- Mo₄TiSc (space group No. 216): SOGGA volume 16.9 Å³ per atom
- La2PdZnO6 (space group R-3): MACE-MPA-0+D3(BJ) (machine-learned potential) bulk modulus 156 GPa
- Fe2Co3Sn (space group P-3m1): DFT-PBEsol bulk modulus 182 GPa
- Pb₄F₄I₃Br (space group No. 107): DD-r2SCANH calculated band gap 3.37 eV